F₂OZr (space group Pnna, no. 52) by r²SCAN + SOC => hole-band spin splitting 0.00 meV, valence-band spin-splitting strength α_v 0.00 eV Å, magnitude of the conduction-band spin splitting 0.00 meV, spin-splitting strength α in the conduction band 0.00 eV Å
Ag₇CsS₄ (space group P4/n, no. 85) by r²SCAN shifted to the HSE06 gap => theoretical onset–gap separation (E_onset − E_gap) 0.08 eV, photon energy at which the direct absorption coefficient reaches 10 μm⁻¹ 2.54 eV, direct optical absorption coefficient α at λ = 589 nm 4.6 per μm, η_max of an ideal 0.5 μm thick solar cell (direct transitions only) 28.4 %
Lu8Te (space group P-62m) by r2SCAN => plasma energy 2.71 eV, root-mean-square Fermi velocity 3.03 ×10⁵ m/s, ρ_0λ product 22.3 ×10⁻¹⁶ Ω m², smallest principal plasma frequency 1.72 eV, largest principal plasma frequency 4.00 eV, product of bulk resistivity and mean free path (ρ_0λ) along the optimal axis 10.8 ×10⁻¹⁶ Ω m²
La₄PS₂Sn (space group P2/m, no. 10) by r²SCAN+rVV10 => electronic DOS at the Fermi energy 0.35 per eV per atom
O₄PTlZn (space group P2₁, no. 4) by r2SCAN => valence-band separation E_v1 − E_v2 0.00 eV
Ni₃P₂Y (space group C2/m, no. 12) by r2SCAN => average Bader volume of Y 14.1 Å³, average Bader volume of Ni 11.4 Å³, average Bader volume of P 16.2 Å³
GeIrMgRh (space group F4̄3m, no. 216) by r2SCAN => ε″ (interband, 3 eV) 13, ε″ (interband, 5 eV) 7.1
In3Sn2Bi (space group P21/m) by r2SCAN => first-neighbor distance r(Sn–Sn) 2.98 Å, first-neighbor distance r(In–In) 3.02 Å, nearest-neighbour In–Bi distance 3.05 Å, nearest-neighbour In–Sn distance 3.10 Å
AgO₈TeZr₂ (space group C2/m, no. 12) by r2SCAN => per-atom electron population of the occupied Te(5p) states 1.2, occupied Te 5p band center relative to the valence band maximum -6.43 eV, per-atom electron population of the occupied O(2p) states 5.0, occupied O 2p band center relative to the valence band maximum -3.25 eV
CaCrMg₁₄O₁₆ (space group Pmmm, no. 47) by r²SCAN+U => local magnetic moment on Cr 3.07 Bohr magnetons
Al₂Pd₄Sc₃ (space group P3̄m1, no. 164) by r2SCAN => 400–700 nm absorption cross section per volume of a sphere in water in the small-particle limit 22 μm²/μm³, 700–1350 nm absorption cross section per volume of a sphere in water in the small-particle limit 5.7 μm²/μm³
α-INTi (space group Pmmn, no. 59) by r²SCAN + SOC => r2SCAN+SOC band gap 0.00 eV